DFT results

rhombohedral Sb [R-3m], +2% biaxial strain in the (0001) plane | DFT (PBE) | free-carrier plasma energy averaged over all directions: 2.135 eV | basal-plane Drude plasma energy ħω_p: 2.218 eV | bare c-axis plasma frequency ωp,c: 1.956 eV | ⟨ρλ⟩ (orientational average): 89.85 10⁻¹⁶ Ω m² | resistivity–mean free path product in the basal plane: 87.22 10⁻¹⁶ Ω m² | ρ × λ parallel to the c axis: 95.61 10⁻¹⁶ Ω m²